| Crystal | Space group | Theory | Result |
|---|---|---|---|
| YUPt6 | P4/mmm, no. 123 | r²SCAN | Pt–Pt nearest-neighbor distance 2.90 Å; shortest U–Pt bond length 2.90 Å; shortest Y–Pt bond length 2.91 Å |
| Sr2Fe2(PO4)3F2 | P-1 | r2SCAN+U | shortest P–O bond length 1.50 Å; shortest Fe–O bond length 1.88 Å; shortest Fe–F bond length 2.08 Å; shortest Sr–O bond length 2.47 Å; shortest Sr–F bond length 2.51 Å |
| SrCa2PdPt8 | R-3m, no. 166 | r²SCAN | shortest Pd–Pt bond length 2.68 Å; Pt–Pt nearest-neighbor distance 2.69 Å; shortest Ca–Pt bond length 3.09 Å; shortest Sr–Pt bond length 3.13 Å |
| MgPd9Sb2 | P4/mmm | r²SCAN | shortest Pd–Sb bond length 2.76 Å; shortest Mg–Pd bond length 2.80 Å; Pd–Pd nearest-neighbor distance 2.80 Å |
| NaLi2NpS4 | I-4m2, no. 119 | r²SCAN | shortest Np–S bond length 2.48 Å; shortest Li–S bond length 2.61 Å; shortest Na–S bond length 2.72 Å |
| Pr3Si2 | P4/mbm, no. 127 | r²SCAN | Si–Si nearest-neighbor distance 2.44 Å; shortest Pr–Si bond length 3.19 Å |
| Sc6PtAl5 | Cmmm, no. 65 | r²SCAN | shortest Sc–Pt bond length 2.86 Å; shortest Sc–Al bond length 2.88 Å |
| SrMgIn2Ga | I-4m2 | r²SCAN | shortest In–Ga bond length 2.85 Å; shortest Mg–In bond length 2.85 Å; shortest Sr–In bond length 3.54 Å |
| CsK2BP2 | C2/c, no. 15 | r2SCAN+rVV10 | shortest B–P bond length 1.77 Å; shortest K–B bond length 3.11 Å; shortest Cs–B bond length 3.40 Å |
| NaICl6 | C2/c, no. 15 | r2SCAN+rVV10 | shortest I–Cl bond length 2.48 Å; shortest Na–Cl bond length 2.91 Å |
| AgAu8Ge2 | C2/m | r²SCAN | shortest Au–Ge bond length 2.53 Å; shortest Ag–Au bond length 2.88 Å |
| Pd12AuIn3 | P4/mmm, no. 123 | r²SCAN | shortest Pd–Au bond length 2.80 Å; Pd–Pd nearest-neighbor distance 2.80 Å; shortest Pd–In bond length 2.81 Å |
| Y4Ag2ZnAl | R-3m, no. 166 | r²SCAN | shortest Y–Zn bond length 3.07 Å; shortest Y–Ag bond length 3.10 Å; shortest Y–Al bond length 3.15 Å |
| Ca2InGa2 | C2/m, no. 12 | r²SCAN | Ga–Ga nearest-neighbor distance 2.57 Å; shortest In–Ga bond length 2.75 Å; shortest Ca–Ga bond length 3.12 Å |
| Ca6MgZn2 | Immm, no. 71 | r²SCAN | Zn–Zn nearest-neighbor distance 2.54 Å; shortest Ca–Zn bond length 3.09 Å; shortest Ca–Mg bond length 3.44 Å |
| LaRh2Bi2 | P2_1/m, no. 11 | r²SCAN | shortest Rh–Bi bond length 2.65 Å; shortest La–Rh bond length 2.96 Å |